First-principles data

When Pb_i in lithium lead oxide Li8PbO6 [R-3] is calculated with HSE06 (remark: further charges may be stable), the E(+4/+2) - E_VBM is 1.70 eV, the E_CBM - E(+4/+2) is 2.39 eV, the E(+2/0) - E_VBM is 3.06 eV and the E_CBM - E(+2/0) is 1.03 eV.
We ran r2SCAN + spin-orbit coupling on NiIrB [Fdd2] and found that its magnetocrystalline anisotropy coefficient is 0.45 MJ/m³ and its anisotropy energy E_ani is 0.094 meV per magnetic atom.
When the rubidium cerium mercury iodide RbCeHg2I8 [P-1] is calculated with r2SCAN+U, the Vzz(Hg) is -30.8 ×10²¹ V/m² and the Hg-site field-gradient asymmetry parameter is 0.87.
We ran r2SCAN + spin-orbit coupling on Ti3V2Zn intermetallic [P4/mmm] and found that its magnetocrystalline anisotropy coefficient is 0.081 MJ/m³ and its anisotropy energy E_ani is 0.024 meV per magnetic atom.
We ran HSE06 on Hf on Al's site next to Hf on Al's site in rhombohedral LaAlO3 [R-3c] (remark: the host may rearrange around Hf_Al–Hf_Al(0)) and found that its E(+2/0) - E_VBM is 4.90 eV and its E_CBM - E(+2/0) is 0.56 eV.
When the lutetium manganese germanide LuMn6Ge6 [P6/mmm] is calculated with r2SCAN + spin-orbit coupling, the Mn orbital moment for magnetization along the c axis is 0.022 μB and the Mn orbital moment for magnetization along the a axis is 0.019 μB.
We ran r2SCAN with HSE06 band edges on hafnium-site vanadium in o-HfO2 [Pca21] (remark: further charges may be stable) and found that its emission bandwidth at 300 K for electron capture by a center of charge 0 is 0.76 eV.
When cubic Si (111) deposited on orthorhombic InVO4 (010) is calculated with r2SCAN+rVV10, the separation work is 2.24 J m-2 and the interface dipole potential step ΔV is -2.52 eV.
When a vanadium antisite on the arsenic site in Ag2VO2(AsO4) [P-1] (Δμ at the growth limit of lowest defect ΔHf) is calculated with r2SCAN with HSE06 band edges (remark: further charges may be stable), the formation energy (charge 0, Fermi level at VBM) is 0.23 eV.
When the calcium manganese boride CaMnB4 [Cmmm] is calculated with r2SCAN + spin-orbit coupling, the μ_orb of Mn (spins ∥ b) is -0.003 μB and the Mn orbital moment for magnetization along the a axis is -0.004 μB.
We ran r2SCAN+U on the rubidium sodium chromium fluoride RbNa2CrF8 [P-1] and found that its 300 K effective density of valence-band states NV is 3.7e+20 cm⁻³ and its magnitude of the VBM offset between spin channels is 1.06 eV.
We ran r2SCAN with HSE06 band edges on La_Ba in barium platinum oxide Ba5Pt2O9 [P321] (Wyckoff position 2d (1/3, 2/3, 0.25), most favorable growth conditions for the defect) (remark: further charges may be stable) and found that its energy of defect formation with the Fermi level at the gap centre is 0.51 eV.